Computed values

With ωB97X-D3(BJ), we obtain for gaseous Rh(Me-amd)(C2H4)⁻ (doublet, anion of: (N,N'-dimethylacetamidinato)(ethylene)rhodium) a Rh–N distance (center to ligand) of 2.237 angstrom, a Rh–C distance (center to ligand) of 2.054 angstrom, a C2H4-Rh-N angle of 150 degrees and a θ_N-Rh-N of 59 degrees.
With r²SCAN-D4//ωB97X-D3(BJ), we obtain for the gas-phase dissociative ionization e⁻ + MoH2F → MoHF⁺ + H + 2 e⁻ (remark: not checked against measurements) a thermochemical onset at 0 K of 11.27 eV.
With RPBE//rev-vdW-DF2, we obtain for CH3C(CH3)OH* → CH3C(CH2)OH* + H* on Rh(111) an Ea from the adsorbed reactant of 0.64 eV.
With CCSD(T)//PBE0-D3(BJ), we obtain for the gas-phase reaction Cu(acac)(OH2) → Cu(acac) + H2O (acac: acetylacetonato) an enthalpy of bond dissociation at 298 K of 70.0 kJ/mol.
Calculations on Mn on Mo's site at the coherent twin boundary on (112) in cubic molybdenum (Mo) [Im-3m, #229] with DFT-r2SCAN yield a Q_Bader(Mn), site nearest the fault plane of 0.23 e, a nearest-neighbor distance of Mn on the site nearest the fault plane of 2.749 angstrom, a manganese Bader net charge away from the fault (bulk-like site) of 0.26 e, a Mn nearest-neighbour distance far from the fault plane of 2.743 angstrom and a relaxation volume far from the fault of -1.7 Å³.
Calculations on an isolated pair of neutral O and Ir atoms (lowest electronic state found, head-on collision, by centre-of-mass energy) with scalar-relativistic Hartree-Fock (remark: not checked against measurements; lacks spin-orbit coupling, which matters here) yield a distance of closest approach at 1 eV of 1.479 angstrom, a distance of closest approach at 3 eV of 1.402 angstrom, a distance of closest approach at 10 eV of 1.261 angstrom, a distance of closest approach at 30 eV of 1.090 angstrom and a distance of closest approach at 100 eV of 0.875 angstrom.
Calculations on C solute at the fcc Cu Σ3 (111)[1-10] STGB (coherent twin) (solute in interstitial positions, 6.02 per nm² of boundary area) with DFT-r2SCAN (remark: the solute's site lies off the boundary plane) yield a nearest-neighbor C-Cu distance (shortest) of 1.92 angstrom, a carbon solute charge by Bader partitioning of -1.02 e and a Δδn (normal expansion, relative to clean GB) of 0.34 angstrom.
Calculations on the point defect F(i) in zincblende SiGe [F-43m, #216] (chemically ordered alloy, total spin moment of 0 μ_B in the +1 charge state and 1 μ_B in the 0 charge state) with DFT-HSE06 (remark: the same atoms are lower as another defect; one charge is never the lowest (negative U); such values missed their lab check) yield a Franck–Condon shift dFC in charge state +1, from the geometry of charge state 0 of 0.31 eV, a Huang–Rhys S of the final charge state +1 after a vertical transition at the geometry of charge state 0 of 15, an energy of the effective phonon mode at charge +1, 1D configuration coordinate for the +1/0 transition of 21 meV, an energy of the effective phonon mode at charge 0, 1D configuration coordinate for the +1/0 transition of 16 meV and a free-to-bound emission linewidth at 0 K (hole capture in charge state 0) of 0.17 eV.
Calculations on the reaction AlCl2(OH)⁺(g) → AlCl2(g) + OH⁺(g) with ωB97M-V//ωB97X-D3(BJ) (remark: not checked against measurements) yield a ΔE of dissociation at 0 K of 7.23 eV.
Calculations on solid Ir(C11H18P)(CO) (C11H18P has SMILES CCP(CC)CCc1cc[cH-]c1) (molecular crystal, space group Pna21, 4 formula units per primitive cell, hypothetical packing copied from the Rh analogue) with PBE0-D4//rev-vdW-DF2 (remark: the same calculation in rev-vdW-DF2 missed its lab check on differences between like compounds) yield a static sublimation energy without vibrational contributions of 111.9 kJ/mol, a latent heat of sublimation at 298 K, estimated by subtracting 2RT from the static energy of 106.9 kJ/mol and a D4 dispersion contribution to the static sublimation energy of 108.0 kJ/mol.
Calculations on Zr3O [R-3c] (r2SCAN structure) with HSE06 + Boltzmann transport with a constant relaxation time (remark: the same calculation in r2SCAN missed its lab check on Hall coefficients for a constant mean free path; a component's sign depends on the scattering that is assumed; so anisotropic that a polycrystal's value can lie far from the mean) yield a low-field ordinary Hall constant at 295 K for a field applied along the a direction (positive if hole-like) of -9.36 ×10⁻¹⁰ m³/C, an ordinary part of the weak-field Hall coefficient at 295 K for H//c (RH < 0 if electron-like) of -15.9 ×10⁻¹⁰ m³/C and a directional mean of the ordinary Hall coefficient for ωcτ ≪ 1 at 295 K (RH < 0 for electrons) of -11.5 ×10⁻¹⁰ m³/C.
Calculations on N_Se adjacent to V_Se in the same Se plane, free-standing 2H-MoSe2 single layer with rev-vdW-DF2 (remark: such values missed their lab check) yield a trap level Et − Ev (+1/0) of -0.19 eV, a trap depth Ec − Et (+1/0) of 1.68 eV, a charge-state transition energy E(+1/0) on the absolute vacuum scale of -5.72 eV, a trap level Et − Ev (0/-1) of 0.61 eV, a trap depth Ec − Et (0/-1) of 0.88 eV and a charge-state transition energy E(0/-1) on the absolute vacuum scale of -4.92 eV.
Calculations on the reaction Ru(C6H6)(tmm)* + O* → Ru(tmm)* + cyclo[CH(O)CHCHCHCHCH]* on Ru(0001) (tmm: trimethylenemethane) with rev-vdW-DF2 (remark: this method missed its lab check; only an estimate, as no saddle converged) yield a transition-state energy relative to the separately adsorbed reactants of 1.44 eV.
Calculations on the etch step (*Si)SiCl3 + HCl(g) → *SiH + SiCl4(g) (HCl breaking the last Si-Si back bond; once the site has reacted with 2 HCl) on Si(111), with one H on each top Si atom (1.15 nm² cell) with ωB97M-V//r²SCAN+rVV10 with a CCSD(T) cluster correction (remark: not checked against measurements; other bonds change too; the product probably lies well above its usual form) yield a net reaction energy including product desorption, relative to the separated reactants of -0.39 eV.
With DFT-r2SCAN, we obtain for Al substituting for Sc at the coincidence interface of Al3Sc(111) with Si-terminated 3C-SiC(111) (Γ = 1/1.16 nm⁻² (antisite atoms), 4:13 surface-cell registry, azimuthal rotation 13.9°, SiC strained 4.1% and 4.1%) (remark: not checked against measurements; an idealized interface, with no sites tried inside the SiC) a lowest segregation energy, referenced to a substitutional site in bulk Al3Sc (negative values favour segregation) of -1.34 eV.
Calculations on a N(O)-Sb(Sn) pair in cassiterite (tin(IV) oxide) (in the q = 0 charge state) with DFT-r2SCAN (remark: such values missed their lab check) yield an O 1s XPS binding energy shift from the pristine host (initial-state approximation, one atom 2.1 Å away from the defect center) of 0.10 eV, an initial-state O 1s core-level shift (CLS) in binding energy vs. pristine bulk, mean over 2 atoms 2.3 Å from the defect centre of 0.23 eV, an O 1s XPS binding energy shift from the pristine host (initial-state approximation, one atom 2.4 Å away from the defect center) of 0.37 eV, an O 1s XPS binding energy shift from the pristine host (initial-state approximation, one atom 3.0 Å away from the defect center) of 0.41 eV, an initial-state O 1s core-level shift (CLS) in binding energy vs. pristine bulk, mean over 2 atoms 3.2 Å from the defect centre of -0.14 eV and an initial-state O 1s core-level shift (CLS) in binding energy vs. pristine bulk, mean over 2 atoms 3.3 Å from the defect centre of -0.09 eV.